First-principles data

CsRb2TcO4 (I-4, No. 82) by HSE06 (remark: doubtful: two programs disagree under PBEsol) -> Tc-site bond length averaged over the 4 nearest neighbours 1.796 Å